First-principles data

Zr2HfS3Te3 (P1, triclinic), two-dimensional crystal, 3-layer by rVV10 → work function 5.18 eV
Cu5Rh2(001) (C2/c, monoclinic), 10.0 Å thick film by HSE → work function 4.31 eV
AlAg6(0001) (R-3, rhombohedral), 7.0 Å thick film by r²SCAN → work function 4.59 eV
ScHf4Rh5 (P4/mmm), (110) surface, 6.9 Å film by r2SCAN+SOC → work function 4.11 eV
PdRuO4(100) (Cmmm, orthorhombic), 9.5 Å thick film by GGA-PBEsol → work function 6.36 eV
CrBr2(001) (P42/mnm, tetragonal), 5.6 Å thick film by vdW-DF-cx → work function 5.36 eV
CaYS2 (P63/mmc), (11-20) surface, 5.8 Å film by DFT-LDA → work function 2.90 eV
Ni5Mo(10-10) (P-62m, hexagonal), 7.5 Å thick film by r2SCAN+rVV10 → work function 4.89 eV